Calculated properties

Crystal  Space group  Functional  Result  measured
YNi$_2$Ge$_2$  I4/mmm, #139  DFT (r2SCAN)  RMS Fermi speed 0.51 ×10⁶ m/s; electron–phonon coupling-weighted log-average phonon energy ħω_log 13 meV; Allen–Dynes root-mean-square phonon frequency ω$_2$ 17 meV; λ⟨(ħω)²⟩ 120 meV²; phonon energy ħω where cumulative λ(ω) reaches λ/2 12 meV; ħω_max 33 meV  -
Ca$_3$Ni$_4$Si$_4$  I$\bar{4}$3m, #217  DFT (r2SCAN)  RMS Fermi speed 0.32 ×10⁶ m/s; electron–phonon coupling-weighted log-average phonon energy ħω_log 22 meV; Allen–Dynes root-mean-square phonon frequency ω$_2$ 26 meV; λ⟨(ħω)²⟩ 260 meV²; phonon energy ħω where cumulative λ(ω) reaches λ/2 22 meV; ħω_max 51 meV  -
Pr$_3$NiGa$_{10}$  Pmmm, #47  DFT (r2SCAN)  RMS Fermi speed 0.64 ×10⁶ m/s; electron–phonon coupling-weighted log-average phonon energy ħω_log 11 meV; Allen–Dynes root-mean-square phonon frequency ω$_2$ 14 meV; λ⟨(ħω)²⟩ 74 meV²; phonon energy ħω where cumulative λ(ω) reaches λ/2 10 meV; ħω_max 33 meV  -
LaIrSi  P2$_1$3, #198  PBEsol + SOC  RMS Fermi speed 0.33 ×10⁶ m/s; electron–phonon coupling-weighted log-average phonon energy ħω_log 10 meV; Allen–Dynes root-mean-square phonon frequency ω$_2$ 18 meV; λ⟨(ħω)²⟩ 120 meV²; phonon energy ħω where cumulative λ(ω) reaches λ/2 9.3 meV; ħω_max 52 meV  -
beta-W  -  DFT (r2SCAN)  RMS Fermi speed 0.67 ×10⁶ m/s; electronic density of states N(E$_F$) for both spin directions 0.27 per eV per atom; electron-phonon coupling parameter λ$_{ep}$ 0.23; transport electron-phonon coupling constant 0.22; phonon energy at 50% of the integrated transport EPC strength λ$_{tr}$ 18 meV; median phonon energy weighted by contribution to the resistivity at 77 K 18 meV  W (Im-3m): electron–phonon coupling constant 0.26 (femtosecond pump-probe reflectivity)
fluorite PaO$_2$  -  DFT (r2SCAN)  RMS Fermi speed 0.28 ×10⁶ m/s; electron–phonon coupling-weighted log-average phonon energy ħω_log 35 meV; Allen–Dynes root-mean-square phonon frequency ω$_2$ 41 meV; λ⟨(ħω)²⟩ 630 meV²; phonon energy ħω where cumulative λ(ω) reaches λ/2 44 meV; ħω_max 64 meV  -
half-Heusler MgCuSb  -  PBEsol + SOC  RMS Fermi speed 0.63 ×10⁶ m/s; electronic density of states N(E$_F$) for both spin directions 0.14 per eV per atom; electron-phonon coupling parameter λ$_{ep}$ 0.13; transport electron-phonon coupling constant 0.13; phonon energy at 50% of the integrated transport EPC strength λ$_{tr}$ 15 meV; median phonon energy weighted by contribution to the resistivity at 77 K 12 meV  -
Ca$_2$Ni$_6$P$_5$  I4/mmm, #139  DFT (r2SCAN)  RMS Fermi speed 0.40 ×10⁶ m/s; electron–phonon coupling-weighted log-average phonon energy ħω_log 21 meV; Allen–Dynes root-mean-square phonon frequency ω$_2$ 26 meV; λ⟨(ħω)²⟩ 230 meV²; phonon energy ħω where cumulative λ(ω) reaches λ/2 19 meV; ħω_max 46 meV  -
BaAg$_5$  P6/mmm, #191  DFT (r2SCAN)  RMS Fermi speed 0.60 ×10⁶ m/s; electron–phonon coupling-weighted log-average phonon energy ħω_log 7.6 meV; Allen–Dynes root-mean-square phonon frequency ω$_2$ 9.8 meV; λ⟨(ħω)²⟩ 51 meV²; phonon energy ħω where cumulative λ(ω) reaches λ/2 8.0 meV; ħω_max 22 meV  -
TbCd$_3$  P6$_3$/mmc, #194  DFT (r2SCAN)  RMS Fermi speed 0.59 ×10⁶ m/s; electron–phonon coupling-weighted log-average phonon energy ħω_log 8.0 meV; Allen–Dynes root-mean-square phonon frequency ω$_2$ 10 meV; λ⟨(ħω)²⟩ 42 meV²; phonon energy ħω where cumulative λ(ω) reaches λ/2 9.3 meV; ħω_max 18 meV  -
SrIrGe$_3$  I4mm, #107  DFT (r2SCAN)  RMS Fermi speed 0.64 ×10⁶ m/s; electron–phonon coupling-weighted log-average phonon energy ħω_log 14 meV; Allen–Dynes root-mean-square phonon frequency ω$_2$ 16 meV; λ⟨(ħω)²⟩ 110 meV²; phonon energy ħω where cumulative λ(ω) reaches λ/2 14 meV; ħω_max 31 meV  -
α-PdBi2  C2/m  PBEsol + SOC  RMS Fermi speed 0.61 ×10⁶ m/s; electron–phonon coupling-weighted log-average phonon energy ħω_log 7.4 meV; Allen–Dynes root-mean-square phonon frequency ω$_2$ 8.9 meV; λ⟨(ħω)²⟩ 40 meV²; phonon energy ħω where cumulative λ(ω) reaches λ/2 7.6 meV; ħω_max 21 meV  -